Calculated properties

Q: What does r²SCAN+rVV10 give for Br1 I3 Pb2 [P6_3mc, no. 186]?
A: The n(Pb 6s) per atom summed over filled states is 2.0, the DOS-weighted average of E − E_VBM over occupied Pb 6s states is -6.81 eV, the n(Pb 6p) per atom summed over filled states is 1.5, the n(I 5p) per atom summed over filled states is 5.3, the DOS-weighted average of E − E_VBM over occupied I 5p states is -1.45 eV and the n(Br 4p) per atom summed over filled states is 5.4.

Q: What does r2SCAN meta-GGA give for Au3 Ba3 In1 [C2/m, no. 12]?
A: The n(Ba 5p) per atom summed over filled states is 6.0, the occupied Ba 5p band centre relative to EF is -14.26 eV, the n(Au 5d) per atom summed over filled states is 9.8, the occupied Au 5d band centre relative to EF is -4.57 eV, the n(In 5s) per atom summed over filled states is 1.6 and the occupied In 5s band centre relative to EF is -5.16 eV.

Q: What does r2SCAN meta-GGA give for DyPd2Ge [Pnma]?
A: The n(Ge 4p) per atom summed over filled states is 3.0 and the occupied Ge 4p band centre relative to EF is -3.56 eV.

Q: What does r2SCAN meta-GGA give for LaPtInGa2 [P4/nmm]?
A: The n(Ga 4p) per atom summed over filled states is 2.1 and the occupied Ga 4p band centre relative to EF is -3.07 eV.

Task: estimate the r²SCAN+rVV10 result for Ca1 La2 Sb4 Y1 [P2/m, no. 10].
Answer: n(Sb 5p) per atom summed over filled states 4.0 and occupied Sb 5p band centre relative to EF -1.27 eV

Task: estimate the r2SCAN meta-GGA result for Ba9 Ca3 Mo4 N16 [P2_1, no. 4].
Answer: n(Ba 5p) per atom summed over filled states 5.9, DOS-weighted average of E − E_VBM over occupied Ba 5p states -11.84 eV, n(Mo 4d) per atom summed over filled states 4.1, DOS-weighted average of E − E_VBM over occupied Mo 4d states -2.97 eV, n(N 2p) per atom summed over filled states 4.4 and DOS-weighted average of E − E_VBM over occupied N 2p states -1.48 eV

Q: What does r2SCAN meta-GGA give for Hg1 Ir2 Lu3 [P4/mmm, no. 123]?
A: The n(Hg 5d) per atom summed over filled states is 9.8 and the occupied Hg 5d band centre relative to EF is -7.99 eV.

Q: What does r2SCAN meta-GGA give for La2 Rh1 Zn7 [P-4m2, no. 115]?
A: The n(La 5d) per atom summed over filled states is 2.7, the occupied La 5d band centre relative to EF is -2.04 eV, the n(La 4f) per atom summed over filled states is 0.2, the occupied La 4f band centre relative to EF is -1.45 eV, the n(Rh 4d) per atom summed over filled states is 8.7 and the occupied Rh 4d band centre relative to EF is -2.11 eV.

Task: estimate the r2SCAN meta-GGA result for S3 Ti1 V1 [R-3, no. 148].
Answer: n(Ti 3d) per atom summed over filled states 2.6, DOS-weighted average of E − E_VBM over occupied Ti 3d states -3.43 eV, n(V 3d) per atom summed over filled states 3.8, DOS-weighted average of E − E_VBM over occupied V 3d states -1.81 eV, n(S 3p) per atom summed over filled states 4.7 and DOS-weighted average of E − E_VBM over occupied S 3p states -3.74 eV

Task: estimate the r²SCAN+U result for InPu2Br6 [P-31m].
Answer: n(Br 4p) per atom summed over filled states 5.3 and DOS-weighted average of E − E_VBM over occupied Br 4p states -4.37 eV

Task: estimate the r2SCAN meta-GGA result for As1 La2 P1 Pd2 [P-6m2, no. 187].
Answer: n(La 5d) per atom summed over filled states 1.9, occupied La 5d band centre relative to EF -3.28 eV, n(La 4f) per atom summed over filled states 0.2, occupied La 4f band centre relative to EF -2.36 eV, n(Pd 4d) per atom summed over filled states 9.3 and occupied Pd 4d band centre relative to EF -3.73 eV

Task: estimate the r2SCAN meta-GGA result for O6 Pa1 Rb1 W1 [Imma, no. 74].
Answer: n(Rb 4p) per atom summed over filled states 6.0, DOS-weighted average of E − E_VBM over occupied Rb 4p states -9.62 eV, n(Pa 6d) per atom summed over filled states 1.6, DOS-weighted average of E − E_VBM over occupied Pa 6d states -3.02 eV, n(Pa 5f) per atom summed over filled states 1.5 and DOS-weighted average of E − E_VBM over occupied Pa 5f states -1.78 eV

Task: estimate the r²SCAN+U result for CrSbO4 [I-4m2].
Answer: n(O 2p) per atom summed over filled states 5.0 and DOS-weighted average of E − E_VBM over occupied O 2p states -3.98 eV

Task: estimate the r2SCAN meta-GGA result for Ga1 Mo4 Se4 Te4 [F-43m, no. 216].
Answer: n(Ga 4s) per atom summed over filled states 1.1, DOS-weighted average of E − E_VBM over occupied Ga 4s states -7.52 eV, n(Ga 4p) per atom summed over filled states 2.0, n(Mo 4d) per atom summed over filled states 5.2, DOS-weighted average of E − E_VBM over occupied Mo 4d states -2.29 eV and n(Te 5s) per atom summed over filled states 1.7

Q: What does r2SCAN meta-GGA give for Ge1 O4 Ti1 [Cmmm, no. 65]?
A: The n(O 2p) per atom summed over filled states is 4.9 and the DOS-weighted average of E − E_VBM over occupied O 2p states is -3.08 eV.

Q: What does r²SCAN+rVV10 give for Ag3 Se4 Te2 [C2/m, no. 12]?
A: The n(Se 4p) per atom summed over filled states is 4.6 and the occupied Se 4p band centre relative to EF is -2.96 eV.

Task: estimate the r2SCAN meta-GGA result for double perovskite Ca2MgTeO6.
Answer: n(Te 5s) per atom summed over filled states 0.6, DOS-weighted average of E − E_VBM over occupied Te 5s states -8.77 eV, n(Te 5p) per atom summed over filled states 1.2, DOS-weighted average of E − E_VBM over occupied Te 5p states -4.89 eV, n(O 2p) per atom summed over filled states 5.2 and DOS-weighted average of E − E_VBM over occupied O 2p states -1.79 eV

Q: What does r2SCAN meta-GGA give for Sc2Pt9In [P4/mmm]?
A: The n(In 5p) per atom summed over filled states is 2.1 and the occupied In 5p band centre relative to EF is -4.69 eV.

Q: What does r2SCAN meta-GGA give for Ca1 La1 Pt2 Zn2 [P-3m1, no. 164]?
A: The n(La 5d) per atom summed over filled states is 2.3, the occupied La 5d band centre relative to EF is -2.77 eV, the n(La 4f) per atom summed over filled states is 0.2, the occupied La 4f band centre relative to EF is -2.24 eV, the n(Pt 5d) per atom summed over filled states is 9.3 and the occupied Pt 5d band centre relative to EF is -3.22 eV.

Task: estimate the r2SCAN meta-GGA result for Al1 C4 Li1 N8 Sr2 [C2/c, no. 15].
Answer: n(Al 3p) per atom summed over filled states 0.9, DOS-weighted average of E − E_VBM over occupied Al 3p states -5.61 eV, n(C 2p) per atom summed over filled states 1.9, DOS-weighted average of E − E_VBM over occupied C 2p states -4.62 eV, n(N 2p) per atom summed over filled states 4.1 and DOS-weighted average of E − E_VBM over occupied N 2p states -3.15 eV

Task: estimate the r²SCAN+rVV10 result for C32H16F12N6O4S8Zn [P-1, no. 2].
Answer: n(Zn 3d) per atom summed over filled states 10, DOS-weighted average of E − E_VBM over occupied Zn 3d states -5.93 eV, n(C 2p) per atom summed over filled states 2.3, DOS-weighted average of E − E_VBM over occupied C 2p states -6.66 eV, n(O 2p) per atom summed over filled states 4.7 and DOS-weighted average of E − E_VBM over occupied O 2p states -5.61 eV

Task: estimate the r2SCAN meta-GGA result for Pd7Cu4Sn [P-3m1].
Answer: n(Pd 4d) per atom summed over filled states 9.4, occupied Pd 4d band centre relative to EF -2.73 eV, n(Cu 3d) per atom summed over filled states 9.8, occupied Cu 3d band centre relative to EF -2.24 eV, n(Sn 5s) per atom summed over filled states 1.3 and occupied Sn 5s band centre relative to EF -8.48 eV

Q: What does r²SCAN+U+rVV10 give for Cl4 Cu1 K1 Rb1 [P2_1/m, no. 11]?
A: The n(Cl 3p) per atom summed over filled states is 5.7 and the DOS-weighted average of E − E_VBM over occupied Cl 3p states is -1.46 eV.

Q: What does r²SCAN+rVV10 give for CoC6O2N6H8 [C2/m]?
A: The n(N 2p) per atom summed over filled states is 3.5, the DOS-weighted average of E − E_VBM over occupied N 2p states is -4.56 eV, the n(H 1s) per atom summed over filled states is 0.5 and the DOS-weighted average of E − E_VBM over occupied H 1s states is -5.73 eV.

Task: estimate the r2SCAN meta-GGA result for Ca2 Ge3 Mn1 Ni4 [P-4m2, no. 115].
Answer: n(Ge 4p) per atom summed over filled states 3.5 and occupied Ge 4p band centre relative to EF -3.30 eV

Q: What does r2SCAN meta-GGA give for Zr2Pt4AlSi3 [P-4m2]?
A: The n(Zr 4d) per atom summed over filled states is 3.0, the occupied Zr 4d band centre relative to EF is -2.52 eV, the n(Pt 5d) per atom summed over filled states is 8.9, the occupied Pt 5d band centre relative to EF is -4.65 eV, the n(Al 3p) per atom summed over filled states is 2.2 and the occupied Al 3p band centre relative to EF is -4.29 eV.

Q: What does r2SCAN meta-GGA give for PdCu3Ga8 [Pm-3m]?
A: The n(Pd 4d) per atom summed over filled states is 9.2, the occupied Pd 4d band centre relative to EF is -3.99 eV, the n(Cu 3d) per atom summed over filled states is 9.6, the occupied Cu 3d band centre relative to EF is -3.96 eV, the n(Ga 4s) per atom summed over filled states is 1.1 and the occupied Ga 4s band centre relative to EF is -6.45 eV.

Q: What does r2SCAN meta-GGA give for Fe5Ir6Ga [Cmmm]?
A: The n(Ga 4p) per atom summed over filled states is 2.6 and the occupied Ga 4p band centre relative to EF is -5.23 eV.

Q: What does r2SCAN meta-GGA give for In2 Mg1 Sr1 [P4/mmm, no. 123]?
A: The n(In 5s) per atom summed over filled states is 1.5, the occupied In 5s band centre relative to EF is -5.24 eV, the n(In 5p) per atom summed over filled states is 2.7 and the occupied In 5p band centre relative to EF is -2.12 eV.

Task: estimate the r²SCAN+rVV10 result for Cu1 S5 Sb2 Sc1 [Cmc2_1, no. 36].
Answer: n(S 3p) per atom summed over filled states 4.7 and DOS-weighted average of E − E_VBM over occupied S 3p states -3.30 eV

Q: What does r2SCAN meta-GGA give for Al1 Ti3 [Pm-3n, no. 223]?
A: The n(Ti 3d) per atom summed over filled states is 2.9, the occupied Ti 3d band centre relative to EF is -1.24 eV, the n(Al 3p) per atom summed over filled states is 2.7 and the occupied Al 3p band centre relative to EF is -2.30 eV.

Q: What does r2SCAN meta-GGA give for As3 La1 Zn3 [Ama2, no. 40]?
A: The n(La 5d) per atom summed over filled states is 2.0, the n(La 4f) per atom summed over filled states is 0.2, the DOS-weighted average of E − E_VBM over occupied La 4f states is -1.78 eV, the n(Zn 3d) per atom summed over filled states is 10, the DOS-weighted average of E − E_VBM over occupied Zn 3d states is -7.33 eV and the n(As 4s) per atom summed over filled states is 1.7.